Crystal & Case & Functional & P-H distance (breaking bond) [Å] & MBO of the breaking P–H bond & d(Ru–P) of the forming bond [Å] & Mayer bond order of the incipient Ru···P bond & d(Ru–H) of the forming bond [Å] & Mayer bond order of the incipient Ru···H bond \\
\hline
TS of the oxidative addition Ru(C$_{6}$H$_{6}$)(g) + PH$_{3}$(g) → RuH(C$_{6}$H$_{6}$)(PH$_{2}$)(g) & on the singlet surface & ωB97X-D3(BJ) & 1.46 & 0.84 & 2.14 & 1.15 & 2.24 & 0.14 \\